Calculated properties

compound & case & theory & remark & min E_m (single hop) [eV] & E_sol at the saddle point of the easiest hop, referenced to bulk Ga [eV] \\
\hline
an extra Ga atom in amorphous Ta50N32O18 & relaxed from the largest voids, mean over sites & r2SCAN & this method missed its lab check; a learned potential made the glass; a lower path may be missing; single hops understate the barrier to diffusion & 1.68 & 2.40 \\